Relaxed structures from a DFT study of Lu on Hf's site next to Nb on Hf's site in HfO2 (P21/c)

They can include metastable forms, forms that only their symmetry keeps from distorting, and reference structures, such as a clean host or a free molecule. Many lattices were held, and may come from another functional. Learned potentials proposed many of the starting structures, and made any amorphous part.

A supercell with the defect (46 Hf, 1 Lu, 1 Nb and 96 O atoms, charge -1, net moment 1 μB), relaxed in HSE06:
144
Lattice="-4.2489 10.3633 -5.2169 4.2489 10.3633 5.2169 11.0918 -5.1816 -5.2374" pbc="T T T"
Lu 7.74 5.373 -8.926
O 6.111 6.556 -7.894
O 6.59 3.784 -7.702
O 6.669 9.04 -7.732
O 8.483 0.877 -7.045
O 3.349 6.036 -7.027
O 8.483 11.246 -7.045
O 8.537 6.077 -6.942
Hf 5.089 4.97 -6.757
Hf 5.092 10.137 -6.761
Hf 7.297 2.368 -6.316
Hf 7.314 7.537 -6.313
Hf 2.195 7.552 -6.311
O 9.009 -1.705 -6.031
O 3.907 3.46 -6.026
O 9.026 3.469 -6.027
O 3.914 8.632 -6.037
O -1.212 8.655 -6.005
O 9.016 8.669 -6.023
O 10.808 -3.884 -5.405
O 10.851 1.263 -5.353
O 5.741 1.257 -5.346
O 0.634 6.427 -5.339
O 5.734 6.427 -5.318
O 10.835 6.439 -5.34
O 0.631 11.616 -5.342
O 5.735 11.617 -5.346
O 10.853 11.598 -5.35
O 6.219 3.924 -5.106
O 1.114 9.102 -5.12
O 6.212 9.11 -5.118
O -2.157 12.169 -4.451
O 8.048 1.722 -4.425
O 2.931 6.908 -4.419
O 8.026 6.928 -4.396
O 2.934 12.085 -4.426
O 8.041 12.078 -4.435
Hf 9.763 2.809 -4.152
Hf 9.762 7.985 -4.155
Hf 9.757 13.167 -4.157
Hf 9.78 -2.39 -4.148
Hf 4.654 2.81 -4.146
Hf -0.432 7.975 -4.133
Hf 4.655 7.988 -4.147
Hf -0.466 13.175 -4.149
Hf 4.648 13.166 -4.148
Hf 6.881 0.213 -3.701
Hf 11.989 0.219 -3.711
Hf 1.763 5.392 -3.694
Hf 6.87 5.401 -3.7
Hf 11.976 5.401 -3.72
Hf 1.752 10.574 -3.688
Hf 6.873 10.575 -3.707
Hf 11.987 10.578 -3.716
Hf 6.872 15.76 -3.703
O 8.595 -0.875 -3.423
O 3.486 4.321 -3.427
O 8.587 4.315 -3.424
O -1.489 9.499 -3.352
O 3.492 9.501 -3.428
O 8.591 9.496 -3.419
O 3.478 14.676 -3.421
O 8.583 14.678 -3.431
O 5.311 1.333 -2.735
O 10.418 1.335 -2.74
O 0.195 6.511 -2.723
O 5.308 6.523 -2.722
O 10.411 6.512 -2.738
O 0.203 11.703 -2.727
O 5.314 11.697 -2.738
O 10.418 11.67 -2.746
O 5.302 16.881 -2.733
O 5.786 -1.338 -2.507
O 5.786 3.846 -2.504
O 10.893 3.845 -2.521
O 0.67 3.851 -2.502
O 0.754 9.018 -2.504
O 5.791 9.027 -2.506
O 10.9 9.021 -2.512
O 0.673 14.213 -2.492
O 5.781 14.207 -2.505
O 2.504 0.869 -1.816
O 7.617 0.863 -1.818
O 7.608 6.042 -1.803
O 2.505 6.057 -1.815
O 12.718 6.058 -1.838
O 2.52 11.242 -1.82
O 7.616 11.232 -1.818
O 2.503 16.413 -1.806
Hf 4.218 -0.219 -1.531
Hf -0.895 4.962 -1.522
Hf 4.228 4.972 -1.533
Hf 9.331 4.966 -1.541
Nb -0.898 10.116 -1.54
Hf 4.223 10.148 -1.54
Hf 9.336 10.145 -1.545
Hf -0.895 15.326 -1.525
Hf 4.212 15.32 -1.533
Hf 1.335 2.377 -1.078
Hf 6.442 2.371 -1.09
Hf 11.548 2.374 -1.102
Hf 1.33 7.562 -1.088
Hf 6.441 7.557 -1.087
Hf 11.558 7.556 -1.096
Hf 1.309 12.715 -1.09
Hf 6.445 12.738 -1.093
Hf 1.316 17.93 -1.079
O 3.062 3.479 -0.835
O 8.162 3.454 -0.818
O 13.23 3.481 -0.819
O 3.056 8.645 -0.805
O 8.159 8.639 -0.814
O 3.038 13.818 -0.809
O 4.874 6.442 -0.112
O 9.985 6.438 -0.128
O 4.88 11.618 -0.129
O 0.19 19.406 0.048
O 0.237 3.941 0.11
O 5.367 3.933 0.103
O 10.458 3.928 0.1
O 0.224 9.112 0.098
O 5.36 9.109 0.103
O 10.463 9.11 0.101
O 0.246 14.278 0.117
O 5.351 14.283 0.107
O 2.066 6.915 0.801
O 7.181 6.904 0.8
O 12.29 6.905 0.789
O 2.07 12.072 0.791
O 7.186 12.084 0.792
O 2.065 17.281 0.812
Hf 3.788 7.995 1.079
Hf 8.901 7.988 1.072
Hf 3.783 13.166 1.073
Hf 6.005 5.398 1.528
Hf 6.007 10.581 1.517
O 2.628 4.341 1.797
O 2.604 9.493 1.803
O 7.727 9.489 1.802
O 2.611 14.669 1.806
O 4.445 6.527 2.496
O 4.448 11.695 2.471
O 4.925 9.036 2.702
Hf 3.349 10.149 3.689
